Simulation summary

Calculations on rubidium lithium tin fluoride (RbLiSnF6) in No. 149 with SevenNet-l3i5 (machine-learned potential) yield a lowest zone-centre optic mode frequency (negative when imaginary) of 66.71 cm⁻¹.
Calculations on Sc4Ga2O in I4/mmm with PBEsol yield a lowest zone-centre optic mode frequency (negative when imaginary) of 112.5 cm⁻¹.
With PET-OMat-S (machine-learned potential), we obtain for Cs5HBr4 in I4/mmm a lowest zone-centre optic mode frequency (negative when imaginary) of -26.16 cm⁻¹.
With PBEsol, we obtain for intermetallic FeRh5Ga4 in No. 123 a lowest zone-centre optic mode frequency (negative when imaginary) of 59.89 cm⁻¹.
Calculations on PbCs2Cl2At2 in No. 139 with PET-MAD-S 1.6 (machine-learned potential) yield a lowest zone-centre optic mode frequency (negative when imaginary) of 28.84 cm⁻¹.
Calculations on Ag2CuInSe4 in I-42m with PBEsol yield a lowest zone-centre optic mode frequency (negative when imaginary) of 45.79 cm⁻¹.
Calculations on Sn2Pb3S2Te3 in No. 8 with PET-OMAD-S (machine-learned potential) yield a lowest zone-centre optic mode frequency (negative when imaginary) of 31.83 cm⁻¹.
With PBEsol, we obtain for intermetallic NbV5 in No. 164 a lowest zone-centre optic mode frequency (negative when imaginary) of 141.1 cm⁻¹.
With MACE-MPA-0 (machine-learned potential), we obtain for MoPAs in No. 36 a lowest zone-centre optic mode frequency (negative when imaginary) of 124.1 cm⁻¹.
Calculations on intermetallic Sc5Rh6Ga in No. 71 with PBEsol yield a lowest zone-centre optic mode frequency (negative when imaginary) of 116.1 cm⁻¹.
With PBEsol, we obtain for intermetallic Ti5WRu4 in No. 123 a lowest zone-centre optic mode frequency (negative when imaginary) of 63.59 cm⁻¹.
With PBEsol, we obtain for intermetallic CoPd2Al3 in No. 123 a lowest zone-centre optic mode frequency (negative when imaginary) of 89.69 cm⁻¹.